DFT results

trigonal W3Se2Te4 (#156) was studied in optB88-vdW, where its volume equals 25.9 Å³/atom.
Within r²SCAN, tetragonal BaSr2CaZn (#123) is found to have a density of states within about 0.2 eV of the Fermi level of 1.283 states/eV per atom, a Drude plasma energy (in the basal plane) of 2.302 eV, a Drude plasma energy (along c) of 2.499 eV, a resistivity times mean free path, ρλ (in the basal plane) of 27.93 10⁻¹⁶ Ω m² and a resistivity times mean free path, ρλ (along c) of 27.22 10⁻¹⁶ Ω m².
Within HSE, Bi2N (I41/amd) (remark: without LO-TO splitting) is found to have a highest zone-center phonon frequency of 135 cm-1.
TiPt2Se4Te2 (P-3m1) was studied in rVV10 (remark: without LO-TO splitting), where its highest zone-center phonon frequency equals 248 cm-1.
Within PET-OMat-S (machine-learned potential), rhombohedral ordered CdS0.5Se0.5 (#160) (biaxially strained by +1.5% in the (0001) plane) is found to have an energy relative to the unstrained cell of 3.278 meV/atom and a mean in-plane stress, positive in tension of 1.236 GPa.
Within r²SCAN, tetragonal ordered Rb0.25K0.75NaS (#107) (shear strain of +3.6% between the [100] and [001] directions) is found to have a mean distance to the nearest neighbour of 2.930 Å, a shortest distance from S to its first shell of neighbours of 2.770 Å and a longest distance from S to its first shell of neighbours of 3.470 Å.
cubic MnPdNi4 (#216) was studied in r²SCAN (remark: doubtful), where its spin polarisation near the Fermi level equals -71.07 %, its shear modulus (Hill average) equals 86.03 GPa, its Young's modulus (Hill average) equals 222.9 GPa, its elastic constant C11 equals 279.2 GPa, its elastic constant C12 equals 132.5 GPa and its elastic constant C44 equals 95.69 GPa.
Within LAK, L12 Fe3Ge (biaxially strained by -1.6% in the (001) plane) is found to have a net magnetic moment of 2.00 μB/atom. When unstrained Fe3Ge (cubic L1_2 (ε1), Pm-3m) is measured, the saturation moment per atom is 1.65 μB (0 K).
Within GGA-PBEsol, tetragonal Ag2AlBS4 (#82) (biaxially strained by +0.75% in the (001) plane) is found to have an energy relative to the unstrained cell of 0.531 meV/atom and a mean in-plane stress, positive in tension of 0.622 GPa.
Within PET-OMat-S (machine-learned potential), monoclinic ordered Ba1.5Sr0.5PbS4 (#5) is found to have a bulk modulus of 27 GPa.
Within MACE-MPA-0 (machine-learned potential), trigonal LaMn2Sb2 (#164) is found to have a volume of 26.3 Å³/atom.
tetragonal Mg2Y3Hf (#123) was studied in HSE, where its lowest optical phonon at the zone centre (negative if imaginary) equals 68.74 cm⁻¹.
Within GGA-PBEsol, tetragonal ordered ZnSe0.75Te0.25 (#121) (remark: doubtful) is found to have a static dielectric constant of 10.8.
wurtzite CdSe (#186) (biaxially strained by +1.6% in the (11-20) plane) was studied in r²SCAN, where its strain normal to the (11-20) plane equals -1.720 %.
tetragonal Rb2Mg2SbBi (#99) was studied in optPBE-vdW, where its formation energy equals -0.59 eV/atom.
beta-BeO (+1% strain applied along the [110] axis) was studied in Tersoff (force field), where its energy relative to the unstrained cell equals 0.764 meV/atom and its uniaxial stress, positive in tension equals 2.521 GPa.